Computed values

crystal; space group; case; functional; remark; result
the transition state of the gas-phase ligand exchange Rh(hfac)(CO)2 + Al(CH3)3 → Rh(CH3)(CO)2 + Al(hfac)(CH3)2; -; "singlet path, step 1 of 2; hfac: hexafluoroacetylacetonate"; ωB97X-D3(BJ); -; "magnitude of the imaginary frequency 109 cm-1; total Hirshfeld charge on the first reactant's atoms 0.25 e"
dissociative electron ionisation of an isolated AlH2(NCO) molecule into AlH2⁺, neutral NCO and 2 outgoing electrons; -; -; B2GP-PLYP-D3(BJ)//ωB97X-D3(BJ); not checked against measurements; thermochemical threshold energy at 0 K 12.50 eV
gaseous IrMeF3⁻; -; anion of: trifluoro(methyl)iridium; ωB97M-V//ωB97X-D3(BJ); -; ground-state spin multiplicity 3
clean Cu2O(111) surface; -; ordered monolayer of the thiol C11H24OS (R-SH → RS* + H*, R = 11-hydroxyundecyl, H* on a surface anion), 3.23 molecules per nm², 1 per cell; rev-vdW-DF2; "a non-stoichiometric surface may be more stable; includes a rearrangement of the surface"; "number of gauche bonds in the tails 0 per cell; mean number of bonds to the surface 2 per molecule; mean bond length from the molecule's S to the surface's Cu 2.19 Å"
amorphous SiO2 surface with an OH density of 4.1 nm⁻²; -; "reaction [C4H9O3P]H* + Hf(MeCp)2Me(OMe) → [C4H9O3P]Hf(MeCp)2(OMe)* + CH4 (Hf(MeCp)2Me(OMe) = methoxo(methyl)bis(methylcyclopentadienyl)hafnium) at a full inhibitor layer of butylphosphonic acid (bound by BuPO3H2 + OH* → PC4H10O3* + H2O; 3.4 per nm²), 1.45 nm² cell"; optB88-vdW//r²SCAN+rVV10; "not checked against measurements; a spectator ligand has slipped on or left its metal; one patch of a glass that a learned potential made; the separated products may be too high; the slab has a lower form"; reaction energy (from the separated reactants to the separated products) -1.58 eV
gas-phase dissociative electron attachment e⁻ + IrCp(CNMe) → Ir(CNMe)⁻ + Cp; -; CNMe: methyl isocyanide; B2GP-PLYP-D3(BJ)//ωB97X-D3(BJ); "not checked against measurements; a ground state's spin is unsure"; thermochemical threshold energy at 0 K 2.06 eV
naldrettite (Pd2Sb); -; r2SCAN structure, axes a < c < b; LAK + Boltzmann transport with a constant relaxation time; "the same calculation in r2SCAN missed its lab check on Hall coefficients for a constant mean free path; a component's sign depends on the scattering that is assumed"; "ordinary weak-field Hall coefficient at 295 K (negative if electron-like) (field along a) -14.3 ×10⁻¹⁰ m³/C; ordinary weak-field Hall coefficient at 295 K (negative if electron-like) (field along b) 2.51 ×10⁻¹⁰ m³/C; ordinary weak-field Hall coefficient at 295 K (negative if electron-like) (field along c) -5.62 ×10⁻¹⁰ m³/C; ordinary weak-field Hall coefficient at 295 K (negative if electron-like) (averaged over directions) -5.80 ×10⁻¹⁰ m³/C"
the gas-phase dissociative ionization e⁻ + InH2Et → InHEt⁺ + H + 2 e⁻; -; -; B2GP-PLYP-D3(BJ)//ωB97X-D3(BJ); not checked against measurements; thermochemical threshold energy at 0 K 9.00 eV
lanthanum-doped wurtzite AlN (8.33% of cation sites); -; (0001) film at -3% biaxial strain, one quasi-random Al44La4N48 cell, single domain; r²SCAN+rVV10; -; "clamped-ion piezoelectric constant e33 -0.68 C/m²; internal-strain part of the piezoelectric constant e33 1.70 C/m²; clamped-ion elastic constant C33 481 GPa"
rutile-type TiO2–GeO2 superlattice with (100) interfaces; -; 3 and 3 cation planes in turn, stress-free, space group P2/m, the ideal rutile cell's axes; LDA; "the same calculation in r2SCAN+rVV10 missed its lab check; undoped rutile TiO2 comes out much too soft"; "soft-mode frequency along a 269 cm-1; soft-mode frequency along b 222 cm-1; soft-mode frequency along c 92 cm-1; soft-mode share of the ionic permittivity along a 0.80; soft-mode share of the ionic permittivity along b 0.74; soft-mode share of the ionic permittivity along c 0.38"
clean, 2×1-reconstructed (001) face of silicon; -; band of the symmetric Ge-H stretch of GeH2 bonded to Ge (one mode per cell) at the reacting site after the step Ge2H6(g) → Ge2H5* + H* (at neighbouring atoms of two dimers in one row (bare Si and bare Si)), 2.4 nm² cell; rev-vdW-DF2; the product may have lower forms; mean length of the stretching bonds 1.539 Å
isolated carbon adatom on an unsupported 2H-MoTe2 monolayer; -; -; rev-vdW-DF2; "the same atoms are lower as another defect; such values missed their lab check"; "transition level above valence band (0/-2) 1.53 eV; transition level below conduction band (0/-2) -0.42 eV; transition level relative to the vacuum level (0/-2) -3.55 eV"
HfO2:Lu (Pca2₁, 6.25% cation-site substitution, 1.56% of O sites vacant for charge balance); -; (001) film at 0% biaxial strain, one quasi-random Hf30Lu2O63 cell, single domain, axis 1 the long one and 3 along the polarization as counted from fluorite; r2SCAN; not checked against measurements; "elastic constant C44 90 GPa; elastic constant C55 83 GPa; elastic constant C66 123 GPa"
an O vacancy with 2 N in place of 2 O beside it near the interface of amorphous HfO2 on amorphous In2O3; -; 1.3 Å into the amorphous In2O3 from interface 1; TASK; "one site in one model; one charge is only metastable; the glass itself may hold the carrier; the same calculation in HSE06 missed its lab check"; transition level above valence band of amorphous In2O3 (+2/+1) 2.33 eV
Sn on Ga's site with added F near the interface of amorphous Al2O3 on amorphous InGaZnO4; -; 2.5 Å into the amorphous InGaZnO4 from interface 1; r2SCAN; "one site in one model; shallow levels aren't counted; includes a wider rearrangement of the stack"; stable charge across the gap of amorphous InGaZnO4 0.00 e
thermal ALD of TiSi2 on Si-terminated C54-TiSi2(111) from Ti(CH3CH(CH3)O)4, then SiCl4, then H2; -; doses: 10 Pa for 2 s then 100 Pa for 10 s then 100 Pa for 10 s, with 5 s purges; a mean-field microkinetic model on rev-vdW-DF2 (worse than guessing on published processes); "this model missed its lab check; the model has no sink for the precursor's carbon, so any that stays limits growth; saturation is unsure, as dense layers rebuild the surface; no growth of TiSi2, with solid TiC favoured; that may be false, as this functional puts deposition too far uphill"; "net Si growth per cycle (100 °C) 0.00 atoms/nm²; net Ti growth per cycle (100 °C) 0.00 atoms/nm²"
amorphous In-Ga-Zn-O (In:Ga:Zn = 2:1:1); -; "H atom (neighbours Zn at 1.74 Å (which has 3 O), In at 1.94 Å (4 O), In at 2.41 Å (4 O); nearest O at 2.76 and 2.91 Å) at an O vacancy holding one H (charge +1; as H on metal; the missing O was bonded to 3 In and 1 Zn; nearest metals Zn at 1.9 Å, In at 2.1 Å, In at 2.5 Å, In at 2.6 Å and Zn at 3.5 Å)"; r2SCAN; "such values missed their lab check, which had only other elements; a learned potential made the glass"; "quadrupole coupling C_Q of ²H 0.035 MHz; field-gradient asymmetry η 0.62"
EI fragmentation CuCl(NH2) + e⁻ → [NH2]⁺ + CuCl + 2e⁻ (gas phase); -; -; PBE0-D3(BJ)//ωB97X-D3(BJ); "not checked against measurements; the double hybrid and the other functionals disagree"; thermochemical threshold energy at 0 K 13.52 eV
Rh; Fm-3m; under a constant hydrostatic pressure of 8 GPa, in tension along [100], other stresses relaxed, stress and strain counted from the hydrostatic state; r2SCAN; "run without spin, though a magnetic state lies lower at the highest stress; past the first instability in r2SCAN"; "true tensile stress (at 27.5% tensile strain) 42.1 GPa; true tensile stress (at 30% tensile strain) 42.6 GPa; true tensile stress (at 32.5% tensile strain) 42.7 GPa; true tensile stress (at 35% tensile strain) 42.6 GPa; true tensile stress (at 37.5% tensile strain) 42.1 GPa; true tensile stress (at 40% tensile strain) 41.4 GPa"
aqueous cleavage of the Ge-Si bond of GeH-Si at a corner of a ten-atom cage cut from silicon and capped with H, as on a (111) face, with Si elsewhere (a cluster model of SiGe) by water; -; 3 further explicit waters, in pure water, direct path with no adduct; PBE0-D3(BJ)/SMD//B3LYP-D4; "this method missed its lab check; ωB97M-V's barriers for Ge and SiGe are far above those from measured etch rates"; "Gibbs energy barrier at 25 °C (largest rise from the reactants or any minimum reached first) 190.4 kJ/mol; log10 of the Eyring rate per bond in s⁻¹ (25 °C, in pure water) -20.6"
aqueous-phase Si–O bond-breaking reaction between H3PO4 and SiF3-OH; -; 3 further explicit waters, etchant at 1 mol/L, associative path; PBE0-D3(BJ)/SMD//B3LYP-D4; "this method missed its lab check; the vibrations don't confirm a saddle"; Gibbs energy of the first transition state relative to the separated reactants (Si-O forms, 25 °C) 28.1 kJ/mol
amorphous In-Ga-Zn-O (In:Ga:Zn = 3:1:2); -; "O atom (bonded to 3 In and 1 Zn; 2.70 Å from the defect) at interstitial H (charge -1; as H on metal; nearest metals Zn at 1.8 Å, In at 1.8 Å, Ga at 2.3 Å, Zn at 2.6 Å and In at 3.5 Å)"; HSE06 on r²SCAN geometries; "such values missed their lab check; a learned potential made the glass; usually not the lowest form at this charge"; quadrupole coupling C_Q of ¹⁷O -2.07 MHz
aluminum nitride; P6_3mc, #186; Si replacing Al at the I_2 fault, (0001) plane,, charge +1; r2SCAN; not checked against measurements; "segregation energy (on the site nearest the fault plane, negative if bound, from the side of the polar fault on which the guest's energy is lower) 0.284 eV; segregation energy (on the lowest site near the fault, negative if bound, from the side of the polar fault on which the guest's energy is lower) 0.007 eV"
O_i point defect near the interface of a-SiO2 on a-InGaZnO4; -; 1.7 Å into the amorphous InGaZnO4 from interface 2, bonded to 1 O at charge +2, bonded to 1 Ga + 1 In + 1 Zn at charge -2; TASK; "one site in one model; not converged with the cell's size; the same calculation in HSE06 missed its lab check"; "effective correlation energy U (charge +1) 0.48 eV; effective correlation energy U (charge 0) 1.06 eV; effective correlation energy U (charge -1) -0.53 eV"
bare NiSi(010), in the setting Pnma, whose b is the shortest axis; -; "surface Ni atom (bonded to 4 Si, and to S of the adsorbate; 0.1 Å above the adsorbate-free surface's top heavy atom) beside reacted SOCl2 (split into OS (on Ni and Si) and 2 × Cl (on Si)), coverage 0.89 per nm²"; r²SCAN ΔSCF on r²SCAN+rVV10 geometries; "its lab check passed, but had no case like this; the thin slab distorts; the surface is metastable, as it has a lower form; its calibration, in a metal, may not carry over; other products may be lower"; core-level Ni 2p3/2 binding energy (from the Fermi level, calibrated to one measured line) 853.00 eV
CH3Cl* → CH3* + Cl* on Si-terminated HfSi(210) (b < c < a); -; -; RPBE//rev-vdW-DF2; not checked against measurements; reaction energy (each species adsorbed separately) -1.10 eV
clean Mo(110); -; "reaction Hf(NMe2)4 → C8H23HfN4* + H* (by C-H scission; Hf(NMe2)4 = tetrakis(dimethylamido)hafnium) at a full inhibitor layer of butanethiol (bound by BuSH → C4H9S* + ½ H2; 5.9 per nm²), less one molecule per cell,, 1.54 nm² cell, gas at 10 Pa"; transition-state theory on r²SCAN+rVV10; "not checked against measurements; a higher saddle may lie on the way; a product has no bond to the surface, and might desorb; an unconfirmed saddle; with estimated vibrations"; log10 of the reverse rate constant in s⁻¹ (250 °C) -4.5
a-InGaZnO4 cooled at a rate of 3 × 10¹² K/s; -; "O atom (bonded to 1 In and 3 Ga; 2.39 Å from the defect) at an O vacancy (charge +2; the missing O was bonded to 2 In and 2 Ga; nearest metals Ga at 2.0 Å, Ga at 2.3 Å, In at 2.5 Å, In at 2.5 Å and Ga at 3.0 Å)"; LAK on r²SCAN geometries; "such values missed their lab check; a learned potential made the glass"; quadrupole coupling C_Q of ¹⁷O 2.98 MHz
CH2C(CH)C(CH2)CH2* → CH2C(CH2)C(CH)CH* + H* on Ru/Si-terminated RuSi(110) with the CsCl structure; -; -; harmonic transition-state theory on RPBE//rev-vdW-DF2; -; "log10 of the forward rate constant in s⁻¹ (200 °C) 6.2; log10 of the forward rate constant in s⁻¹ (300 °C) 7.4; log10 of the forward rate constant in s⁻¹ (400 °C) 8.3"
monoclinic hafnia; -; 300 K, relaxation-time approximation; PBEsol (partly with r²SCAN force constants) + Boltzmann transport (3- and 4-phonon and isotope scattering); the host's anharmonic force constants fit less well than usual; "phonon frequency (below which 10% of the heat is carried) 0.72 THz; phonon frequency (below which 50% of the heat is carried) 2.3 THz; phonon frequency (below which 90% of the heat is carried) 6.6 THz"
dissociation of adsorbed CH2CNC into adsorbed CH2C and CN on the Al-terminated RuAl(100) surface; -; -; harmonic transition-state theory on optB88-vdW//rev-vdW-DF2; the same calculation in rev-vdW-DF2 missed its lab check on barriers; "log10 of the forward rate constant in s⁻¹ (200 °C) -0.7; log10 of the forward rate constant in s⁻¹ (300 °C) 1.4; log10 of the forward rate constant in s⁻¹ (400 °C) 3.0; log10 of the backward rate constant in s⁻¹ (300 °C, per site at unit coverages) -1.5"
adsorbed HI + adsorbed Cl → adsorbed HCl + adsorbed I over Cu(111); -; -; optB88-vdW//rev-vdW-DF2; "the same calculation in rev-vdW-DF2 missed its lab check; no saddle, as the path falls straight to the products; the top lies below the separated reactants or products"; energy of the proposed path's top above the separately adsorbed reactants -0.10 eV